Within HSE06 hybrid DFT, La on Zr's site next to a vacancy of O in ZrSiO4 (I41/amd) (charge -2, spin 1/2, about Cs symmetry, nucleus: Zr with 7 O at 2.13 to 2.32 Å, with the most spin) (remark: not checked against measurements) is found to have a quadrupole coupling eQVzz/h of ⁹¹Zr of 23.2 MHz and a field-gradient asymmetry η of 0.26.

La on Hf's site next to interstitial H in HfZrO4 (Pc) (polar orthorhombic phase, Hf and Zr in alternate (001) planes, charge -1, spin 1/2, about C1 symmetry, nucleus: Zr with 7 O at 2.03 to 2.30 Å, 3.53 Å from the atom with the most spin) was studied in PBEsol on HSE06 geometries (remark: not checked against measurements; this charge is never the stable one; the sign means little, as η is near 1), where its quadrupole coupling eQVzz/h of ⁹¹Zr equals 21.6 MHz.

The C$_{\mathrm{O}}$-Ga$_{\mathrm{Zr}}$ complex in m-ZrO$_2$ (charge 0, spin 1/2, on the O site with 3 Zr at a mean 2.09 Å, about C1 symmetry, nucleus: Zr with 7 O at 2.04 to 2.35 Å, 3.32 Å from the atom with the most spin) was studied in DD-PBE0 on HSE06 geometries (remark: this charge is never the stable one), where its quadrupole coupling eQVzz/h of ⁹¹Zr equals 33.9 MHz and its net spin on the atom (in its Voronoi cell) equals 0.012 electrons.